vdW-DF-cx run on RhPt3 [R-3m], (11-20) surface, 5.5 Å film finished: mean density of states in a window of roughly ±0.2 eV centred on EF = 1.907 states/eV per atom
PBEsol run on barium strontium tantalum oxide Ba2SrTaO6 [#12], (010) surface, 6.0 Å thick layer finished: mean density of states in a window of roughly ±0.2 eV centred on EF = 0.877 states/eV per atom
r2SCAN run on MgZn2Al2 [I4/mmm], (100) surface, 5.8 Å film (remark: doubtful) finished: mean density of states in a window of roughly ±0.2 eV centred on EF = 0.446 states/eV per atom
MS0 run on indium telluride In2Te [#63], (010) surface, 19.4 Å thick layer finished: mean density of states in a window of roughly ±0.2 eV centred on EF = 0.342 states/eV per atom
HSE06 run on Ti-Co-Ni compound Ti5Co6Ni [#71], (001) surface, 11.8 Å thick layer finished: mean density of states in a window of roughly ±0.2 eV centred on EF = 0.516 states/eV per atom
r2SCAN run on nickel aluminum germanide NiAlGe [#216], (110) surface, 7.9 Å thick layer (remark: doubtful) finished: mean density of states in a window of roughly ±0.2 eV centred on EF = 0.589 states/eV per atom
vdW-DF3-opt1 run on Y-Rh-Sn compound Y2RhSn [#11], (100) surface, 11.6 Å thick layer finished: mean density of states in a window of roughly ±0.2 eV centred on EF = 0.767 states/eV per atom
HSE06 run on Sc5CN4 [#87], (001) surface, 6.7 Å thick layer finished: mean density of states in a window of roughly ±0.2 eV centred on EF = 0.337 states/eV per atom
PBEsol run on Fe-Cu-Al compound Fe2CuAl3 [#123], (110) surface, 4.1 Å thick layer finished: mean density of states in a window of roughly ±0.2 eV centred on EF = 0.808 states/eV per atom, spin polarization near the Fermi level = -40.53 %, maximum local spin moment = 2.085 Bohr magnetons
HSE06 run on Ta-Ni compound Ta2Ni3 [#129] finished: mean density of states in a window of roughly ±0.2 eV centred on EF = 0.327 states/eV per atom
HSE06 run on AgCu2, (11-20) film, about 8 Å thick ({211} on the underlying cubic axes), with Al for the outermost Ag finished: mean density of states in a window of roughly ±0.2 eV centred on EF = 0.261 states/eV per atom
PBEsol run on Mg-La-Y compound Mg2LaY2 [#63] finished: mean density of states in a window of roughly ±0.2 eV centred on EF = 1.167 states/eV per atom, Hill-averaged shear modulus GH = 21.17 GPa, Hill Young's modulus EH = 53.99 GPa, νH = 0.276, longitudinal sound velocity vl (polycrystalline) = 4.018 km s⁻¹, vt (polycrystal) = 2.237 km s⁻¹